{"compound": "NiAsS4", "space_group": "C2/m", "method": "rVV10", "minimum optical phonon frequency ω_min at the Γ point (imaginary modes negative) [1/cm]": 125.3}
{"compound": "Y₂ScInN₄", "space_group": "Cmmm, orthorhombic", "system": "-3% uniaxial strain along [010]", "method": "SevenNet-l3i5 (machine-learned potential)", "minimum optical phonon frequency ω_min at the Γ point (imaginary modes negative) [1/cm]": 92.17}
{"compound": "HfCo₃", "space_group": "Pm-3m, cubic", "system": "on the lattice of HfIr3", "method": "HSE06", "remark": "doubtful", "minimum optical phonon frequency ω_min at the Γ point (imaginary modes negative) [1/cm]": 112.5}
{"compound": "YCo2SiSb", "space_group": "I4mm", "method": "r2SCAN", "minimum optical phonon frequency ω_min at the Γ point (imaginary modes negative) [1/cm]": 132.0}
{"compound": "Mg₂HgZn₂Se₅", "space_group": "I-4m2, tetragonal", "system": "at 2 GPa", "method": "PBEsol", "minimum optical phonon frequency ω_min at the Γ point (imaginary modes negative) [1/cm]": 24.69}
{"compound": "Cs₂Se", "space_group": "Fm-3m, cubic", "method": "PBEsol", "minimum optical phonon frequency ω_min at the Γ point (imaginary modes negative) [1/cm]": 57.72}
{"compound": "ZrFeRhGa", "space_group": "F-43m, cubic", "system": "+1.5% biaxial strain in the (001) plane", "method": "HSE06", "minimum optical phonon frequency ω_min at the Γ point (imaginary modes negative) [1/cm]": 181.8}
{"compound": "tetragonal BaO2", "space_group": "I4/mmm", "method": "r2SCAN", "minimum optical phonon frequency ω_min at the Γ point (imaginary modes negative) [1/cm]": 168.6, "average high-frequency dielectric constant": 3.357, "n_avg (long-wavelength limit, mean over directions)": 1.832, "lab value": "refractive index = 1.85 (at 589 nm, greatest principal value)"}
{"compound": "Cs₂Sb₂OTe₃", "space_group": "P1, triclinic", "method": "PBEsol", "minimum optical phonon frequency ω_min at the Γ point (imaginary modes negative) [1/cm]": 27.24, "n_avg (long-wavelength limit, mean over directions)": 2.820}
{"compound": "PbGeSi₂O₈", "space_group": "Immm, orthorhombic", "method": "PET-OMat-S (machine-learned potential)", "minimum optical phonon frequency ω_min at the Γ point (imaginary modes negative) [1/cm]": -28.94}
{"compound": "Cu₃Au₂Sn", "space_group": "C2/m, monoclinic", "system": "-3% biaxial strain in the (010) plane", "method": "PBEsol", "minimum optical phonon frequency ω_min at the Γ point (imaginary modes negative) [1/cm]": 69.01}
{"compound": "BAl₂P₂As", "space_group": "P3m1, trigonal", "method": "PBEsol", "minimum optical phonon frequency ω_min at the Γ point (imaginary modes negative) [1/cm]": 75.49}